Calculations on monoclinic Sr2YBiO6 (C2/m) with r²SCAN yield a mean distance d_avg of the 4 nearest atoms from the Y site of 2.224 Å.